Computed values

When C7H8Cu2N16 (P-1, No. 2) is calculated with r2SCAN+rVV10, the nearest neighbours (C–H) is 1.08 Å, the nearest neighbours (N–N) is 1.14 Å, the nearest neighbours (C–N) is 1.34 Å and the nearest neighbours (Cu–N) is 1.93 Å. We ran r2SCAN+rVV10 on UHTe2 (R3m, No. 160) and found that its nearest neighbours (U–H) is 2.27 Å and its nearest neighbours (U–Te) is 3.05 Å. We ran r2SCAN+rVV10 on NaAs4O6At (P6/mmm, No. 191) and found that its nearest neighbours (As–O) is 1.81 Å, its nearest neighbours (Na–O) is 3.03 Å and its nearest neighbours (As–At) is 3.65 Å. We ran r2SCAN on Ti6IrN (P-1, No. 2) and found that its nearest neighbours (Ti–N) is 2.00 Å and its nearest neighbours (Ti–Ir) is 2.49 Å.